Calculated properties

monoclinic Ba3Au2Bi4 [C2/m] by r2SCAN+rVV10 → volume 34.7 Å³/atom
Zr2AgN [Cmcm] by r²SCAN → volume 16.2 Å³/atom
monoclinic RbPb2LaBr8 [P2/m] by r2SCAN+rVV10 → volume 38.1 Å³/atom
tetragonal CaLaRh4Ge4 [P4/mmm] by r²SCAN → volume 18.3 Å³/atom